Calculated properties

We ran r²SCAN on MnFeSi (space group P3m1) and found that its E_f is -0.2 eV atom⁻¹. When half-Heusler ZrNiSn (space group F-43m) is calculated with r²SCAN, the E_f is -0.8 eV atom⁻¹.